Compound & Space group & Functional & m$_e$* in the ab plane [m_e] & Electron mass parallel to the c-axis [m_e] \\
\hline
Li$_2$ZnGeF$_6$ & R3, rhombohedral & DFT (r2SCAN) & 0.84 & 0.97 \\